Calculated properties

* rhombohedral Y2Fe3Ir (space group R-3m, rhombohedral): r2SCAN shear modulus 64 GPa, Young's modulus 163 GPa
* triclinic La6Co5GeC5 (space group P-1, triclinic): r2SCAN shear modulus 29 GPa, Young's modulus 79 GPa
* trigonal Ga2IrO6 (space group P312, trigonal): r2SCAN shear modulus 91 GPa, Young's modulus 237 GPa
* rhombohedral Co2Sn3Te3 (space group R-3, rhombohedral): r2SCAN shear modulus 56 GPa, Young's modulus 136 GPa
* Ti6Mn6Co3Ga2Si (space group P-3m1): r2SCAN shear modulus 87 GPa, Young's modulus 210 GPa
* monoclinic MgBeSiO4 (space group Pc, monoclinic): r2SCAN shear modulus 65 GPa, Young's modulus 164 GPa
* orthorhombic NbMo2N3 (space group Pmn2_1, orthorhombic): r2SCAN shear modulus 233 GPa, Young's modulus 569 GPa
* trigonal CuScS2 (space group P3m1, trigonal): r2SCAN shear modulus 41 GPa, Young's modulus 107 GPa
* monoclinic Sr2Ca2Ru5Os3As8 (space group P2, monoclinic): r2SCAN shear modulus 42 GPa, Young's modulus 107 GPa
* Zr6Co2C5N (space group Pmmm): PBEsol shear modulus 140 GPa, Young's modulus 346 GPa
* orthorhombic Zn3InAsTe3 (space group Pmm2, orthorhombic): r2SCAN+rVV10 shear modulus 26 GPa, Young's modulus 66 GPa
* trigonal AlCr7O12 (space group P3, trigonal): r2SCAN+U shear modulus 126 GPa, Young's modulus 319 GPa
* monoclinic Al2SiO5 (space group C2/m, monoclinic): r2SCAN shear modulus 119 GPa, Young's modulus 300 GPa; vs lab value: Al2SiO5 (sillimanite, Pnma): shear modulus 92.86 GPa (single crystal, 298 K, Hill average from single-crystal elastic constants, Brillouin scattering), Young's modulus 236 GPa (single crystal, isotropic average)
* tetragonal BaMnGe (space group P4/nmm, tetragonal): r2SCAN shear modulus 23 GPa, Young's modulus 55 GPa
* orthorhombic ScNb3Mn4Be4 (space group Pmm2, orthorhombic): r2SCAN shear modulus 79 GPa, Young's modulus 192 GPa
* Y2Fe3Ru (space group R-3m): PBEsol shear modulus 48 GPa, Young's modulus 129 GPa